Q: What does r²SCAN give for vanadium diffusion via vacancies in Nb4N3 (I4/mmm) (Nb-site substitutional–vacancy pair, vacancy also on the Nb site)?
A: The Bader charge of V in the lowest-energy configuration is 1.27 e, the V magnetic moment in the lowest-energy configuration is 1.68 Bohr magnetons, the defect-induced volume change upon relaxation, lowest-energy state is -5.9 Å^3 and the shortest V-N distance in the lowest-energy state is 2.15 Å.